DFT results

Compound, Space group, System, Theory, Result
tetragonal Zr2SiPTe2, P-4m2, -, rVV10, density of states within about 0.2 eV of the Fermi energy 0.255 states/eV per atom; Hill-averaged shear modulus G_H 31.89 GPa; Hill-averaged Young's modulus 78.74 GPa; single-crystal elastic constant C11 150.6 GPa; single-crystal elastic constant C12 27.61 GPa; single-crystal elastic constant C13 23.98 GPa
CuZn2Si, Pmm2, on the lattice of CuZn2Al, DFT-LDA, density of states within about 0.2 eV of the Fermi energy 0.331 states/eV per atom
tetragonal intermetallic SrMg2Sn2, I4/mmm, -1.2% uniaxial strain along [110], r2SCAN meta-GGA, "density of states within about 0.2 eV of the Fermi energy 0.298 states/eV per atom; E(ε) − E(0) 0.658 meV/atom; σ (uniaxial, tension positive) -0.599 GPa"
tetragonal intermetallic Ta2Ru, I4/mmm, -, r2SCAN meta-GGA, density of states within about 0.2 eV of the Fermi energy 0.869 states/eV per atom; ⟨v_F⟩ 3.851 10⁵ m/s; direction-averaged ω_p 5.725 eV; in-plane Drude plasma frequency 6.130 eV; intraband plasma frequency ω_p (E ∥ c) 4.814 eV; orientation-averaged ρλ product 8.649 10⁻¹⁶ Ω m²